| Formula | Symmetry | System | Method | Remark | Semilocal electron affinity [eV] | Semilocal ionisation energy [eV] |
|---|---|---|---|---|---|---|
| orthorhombic Ba₂SiO₄ | - | (001) slab | DFT-r2SCAN | - | -1.06 | 4.34 |
| Cd₂TeSe | P4̄m2, no. 115 | (112) slab | r2SCAN+rVV10 | - | 4.65 | 5.63 |
| chalcopyrite MgGeAs₂ | - | (110) slab | DFT-r2SCAN | - | 3.99 | 5.21 |
| MgTiN2 | R-3m | (10-14) surface | r2SCAN+rVV10 | - | 3.62 | 4.24 |
| PbLi₂GeS₄ | I4̄2m, no. 121 | (101) slab | r2SCAN+rVV10 | - | 2.97 | 5.53 |
| chromium titanium niobium oxide CrTiNbO₆ | P4₂nm, no. 102 | (110) slab | r2SCAN+U+rVV10 | the crystal distorts in a learned potential | 5.07 | 7.14 |
| magnesium mercury cadmium telluride MgHg₂Cd₂Te₅ | I4̄m2, no. 119 | (001) slab | r2SCAN+rVV10 | - | 4.29 | 5.05 |
| CaLaAlO4 | I4mm | (110) surface | r2SCAN+rVV10 | about 1.4 eV less on a face of like energy | 2.67 | 6.07 |
| LaSi₃N₅ | P2₁2₁2₁, no. 19 | (100) slab | r2SCAN+rVV10 | about 0.8 eV more on a face of like energy | 0.79 | 4.49 |
| gadolinium aluminum oxide Gd₃AlO₆ | Cmc2₁, no. 36 | (110) slab | DFT-r2SCAN | - | 0.84 | 5.28 |
| Ba(IO₃)₂·H₂O | C2/c, no. 15 | (201̄) slab | r2SCAN+rVV10 | - | 3.01 | 7.18 |
| Al₃CuAs₂Se₂ | P4̄m2, no. 115 | (001) slab | r2SCAN+rVV10 | - | 3.57 | 4.93 |
| BiSbTe₂S | R3m, no. 160 | (0001) slab | r2SCAN+rVV10 | from the mean of two unlike faces | 4.30 | 4.55 |
| spinel Cr₂ZnO₄ | - | (310) slab | r2SCAN+rVV10 | about 1.5 eV less on a face of like energy | 2.83 | 5.46 |
| potassium indium telluride KInTe₂ | I4/mcm, no. 140 | (100) slab | r2SCAN+rVV10 | about 2.2 eV less on a face of like energy | 4.22 | 5.51 |
| rubidium aluminum fluoride RbAlF₄ | P4/mbm, no. 127 | (001) slab | r2SCAN+rVV10 | - | -1.98 | 6.24 |
| MgCrTiP₃O₁₂ | R3c, no. 161 | (101̄0) slab | r2SCAN+U+rVV10 | - | 6.12 | 8.60 |
| TbSeBr | Pmmn, no. 59 | (001) slab | r2SCAN+rVV10 | 4f levels left out | 4.08 | 6.76 |
| chalcopyrite SnBeAs₂ | I4̄2d, no. 122 | (110) slab | r2SCAN+rVV10 | - | 4.25 | 5.12 |
| GaZnAsS | R3m, no. 160 | (112̄0) slab | r2SCAN+rVV10 | - | 3.82 | 5.33 |
| yttrium indium nitride YInN₂ | Pmma, no. 51 | (100) slab | DFT-r2SCAN | - | 3.39 | 4.22 |
| Zr₃GeO₈ | I4̄2m, no. 121 | (001) slab | DFT-r2SCAN | - | 3.34 | 7.94 |
| lanthanum bismuth oxide LaBi₅O₉ | Cm, no. 8 | (010) slab | r2SCAN+rVV10 | a learned potential puts a cut that couldn't be used 0.21 J/m² lower; the crystal distorts in a learned potential | 3.12 | 4.62 |
| Be₂Lu₂SiO₇ | P4̄2₁m, no. 113 | (100) slab | r2SCAN+rVV10 | about 0.6 eV more on a face of like energy | 1.11 | 6.68 |